Computed values

HSE06 predicts that the vacancy-tin pair (V_Ga–Sn_Ga) in ZB GaAs (most stable geometry for each charge state) (remark: it may have changed its form) has a change in defect formation energy at -2% biaxial strain in the (001) plane, most favorable orientation, charge state -1, Fermi level at the VBM of -244 meV.